## cubic radium niobium oxide RaNbO3 (Pm-3m)
DFT-r2SCAN results
calculated density: 8.56 g/cm^3
signed distance to the hull of all other phases (positive above): -14 meV per atom
cohesive energy: 6.30 eV atom⁻¹
total DOS at the Fermi energy: 0.26 per eV per atom

## tetragonal lead titanium vanadium oxide Pb4Ti3VO12 (I4mm)
DFT-r2SCAN results
calculated density: 7.56 g/cm^3
signed distance to the hull of all other phases (positive above): 7 meV per atom
cohesive energy: 5.65 eV atom⁻¹

## trigonal AuSi2P3 (P3m1)
HSEsol results
calculated density: 5.21 g/cm^3
signed distance to the hull of all other phases (positive above): 124 meV per atom

## hexagonal cesium rhodium telluride CsRhTe2 (P6_3/mmc)
r2SCAN+rVV10 results
calculated density: 6.72 g/cm^3
signed distance to the hull of all other phases (positive above): 30 meV per atom
cohesive energy: 3.63 eV atom⁻¹

## LiTaO3 (P21/c)
DFT-r2SCAN results
calculated density: 7.01 g/cm^3
cohesive energy: 6.50 eV atom⁻¹
measured: LiTaO3 (3m, R3c): density = 7.45 g/cm³ (single crystal)

## La2Ga3AlN6 (P1)
DFT-r2SCAN results
calculated density: 6.01 g/cm^3
signed distance to the hull of all other phases (positive above): 48 meV per atom
cohesive energy: 5.13 eV atom⁻¹

## BaHgTe2 (I-42d)
r2SCAN+rVV10 results
calculated density: 6.72 g/cm^3
signed distance to the hull of all other phases (positive above): 130 meV per atom
cohesive energy: 3.01 eV atom⁻¹

## monoclinic Ge4O3S5 (P2)
DFT-r2SCAN results
calculated density: 3.28 g/cm^3
signed distance to the hull of all other phases (positive above): 88 meV per atom
cohesive energy: 4.08 eV atom⁻¹

## rhombohedral Os2Ir3 intermetallic (R-3m)
DFT-r2SCAN results
calculated density: 22.48 g/cm^3
signed distance to the hull of all other phases (positive above): 53 meV per atom
cohesive energy: 7.43 eV atom⁻¹
total DOS at the Fermi energy: 0.78 per eV per atom

## rhombohedral yttrium indium telluride Y2InTe4 (R-3m)
vdW-DF3-opt2 results
calculated density: 5.75 g/cm^3
signed distance to the hull of all other phases (positive above): 88 meV per atom
total DOS at the Fermi energy: 0.60 per eV per atom

## YbPt2AuB (P4mm)
DFT-r2SCAN results
calculated density: 15.84 g/cm^3
signed distance to the hull of all other phases (positive above): 47 meV per atom
cohesive energy: 5.35 eV atom⁻¹
total DOS at the Fermi energy: 0.80 per eV per atom

## orthorhombic ZrMoO2F6 (Amm2)
r2SCAN+U+rVV10 results
calculated density: 4.39 g/cm^3

## cubic scandium rhodium selenide ScRhSe (F-43m)
DFT-r2SCAN results
calculated density: 6.81 g/cm^3
signed distance to the hull of all other phases (positive above): 215 meV per atom
cohesive energy: 5.16 eV atom⁻¹
total DOS at the Fermi energy: 0.01 per eV per atom

## cubic cobalt silicide Co3Si8 (Pm-3m)
DFT-r2SCAN results
calculated density: 4.58 g/cm^3
signed distance to the hull of all other phases (positive above): 103 meV per atom
cohesive energy: 4.91 eV atom⁻¹
total DOS at the Fermi energy: 0.30 per eV per atom

## monoclinic holmium tin fluoride HoSnF7 (P2_1)
r2SCAN0 results
calculated density: 5.29 g/cm^3
signed distance to the hull of all other phases (positive above): 7 meV per atom

## half-Heusler LiAlSi
DFT-r2SCAN results
calculated density: 1.99 g/cm^3
signed distance to the hull of all other phases (positive above): -102 meV per atom
cohesive energy: 3.54 eV atom⁻¹

## monoclinic lanthanum aluminum iodide La3Al2I4 (P2_1/m)
DFT-r2SCAN results
calculated density: 4.76 g/cm^3
signed distance to the hull of all other phases (positive above): 10 meV per atom
cohesive energy: 3.98 eV atom⁻¹
total DOS at the Fermi energy: 0.27 per eV per atom

## rhombohedral potassium barium indium telluride KBa2InTe3 (R3m)
r2SCAN+rVV10 results
calculated density: 4.60 g/cm^3
signed distance to the hull of all other phases (positive above): 113 meV per atom
cohesive energy: 3.67 eV atom⁻¹

## TiNbMoSb2Te5 (Cm)
r2SCAN+rVV10 results
calculated density: 7.97 g/cm^3
signed distance to the hull of all other phases (positive above): 67 meV per atom
cohesive energy: 4.00 eV atom⁻¹

## monoclinic silver diphosphide (P2_1/c)
r2SCAN+rVV10 results
calculated density: 5.04 g/cm^3
signed distance to the hull of all other phases (positive above): -4 meV per atom
cohesive energy: 3.46 eV atom⁻¹
measured: density = 5.01 g/cm³

## Sb3Se4 (C2/m)
r2SCAN+rVV10 results
calculated density: 5.85 g/cm^3
signed distance to the hull of all other phases (positive above): 95 meV per atom
cohesive energy: 2.92 eV atom⁻¹
total DOS at the Fermi energy: 0.19 per eV per atom

## trigonal InAsSe3 (P3m1)
r2SCAN+rVV10 results
calculated density: 5.80 g/cm^3
signed distance to the hull of all other phases (positive above): 29 meV per atom
cohesive energy: 3.14 eV atom⁻¹

## orthorhombic bismuth magnesium vanadium oxide BiMg2VO6 (Pnma)
r2SCAN+rVV10 results
calculated density: 5.16 g/cm^3
signed distance to the hull of all other phases (positive above): 6 meV per atom
cohesive energy: 5.34 eV atom⁻¹
measured: BiMg2VO6 (Cmcm): density = 5.093 g/cm³ (single crystal, calculated from X-ray cell, single-crystal X-ray diffraction)

## tetragonal NiCu3Ga4Al4 intermetallic (I-42m)
DFT-r2SCAN results
calculated density: 5.72 g/cm^3
signed distance to the hull of all other phases (positive above): 23 meV per atom
cohesive energy: 3.74 eV atom⁻¹
total DOS at the Fermi energy: 0.28 per eV per atom

## cubic Cu4CdSn intermetallic (F-43m)
DFT-r2SCAN results
calculated density: 9.22 g/cm^3
signed distance to the hull of all other phases (positive above): 22 meV per atom
cohesive energy: 3.30 eV atom⁻¹
total DOS at the Fermi energy: 0.18 per eV per atom

## NbTeS4 (P21/c)
vdW-DF3-opt2 results
calculated density: 3.88 g/cm^3
signed distance to the hull of all other phases (positive above): 88 meV per atom
total DOS at the Fermi energy: 0.22 per eV per atom

## hexagonal Ti2SiN (P6_3/mmc)
DFT-r2SCAN results
calculated density: 4.68 g/cm^3
cohesive energy: 6.02 eV atom⁻¹
total DOS at the Fermi energy: 0.324 per eV per atom

## tetragonal Zn2AsCl (I-42d)
r2SCAN+rVV10 results
calculated density: 4.38 g/cm^3
signed distance to the hull of all other phases (positive above): 45 meV per atom
cohesive energy: 2.55 eV atom⁻¹

## orthorhombic Hf2Co7 intermetallic (Fmmm)
DFT-r2SCAN results
calculated density: 11.09 g/cm^3
signed distance to the hull of all other phases (positive above): 20 meV per atom
cohesive energy: 5.29 eV atom⁻¹
total DOS at the Fermi energy: 0.90 per eV per atom

## trigonal copper chromium telluride CuCrTe2 (P-3m1)
DFT-r2SCAN results
calculated density: 7.07 g/cm^3
signed distance to the hull of all other phases (positive above): 127 meV per atom
cohesive energy: 3.20 eV atom⁻¹
total DOS at the Fermi energy: 0.21 per eV per atom

## orthorhombic indium tin iodide InSnI3 (Pnma)
r2SCAN+rVV10 results
calculated density: 5.19 g/cm^3
signed distance to the hull of all other phases (positive above): 20 meV per atom
cohesive energy: 2.60 eV atom⁻¹

## rhombohedral PbTi2GeO6 (R3)
DFT-r2SCAN results
calculated density: 5.30 g/cm^3
signed distance to the hull of all other phases (positive above): 39 meV per atom
cohesive energy: 5.82 eV atom⁻¹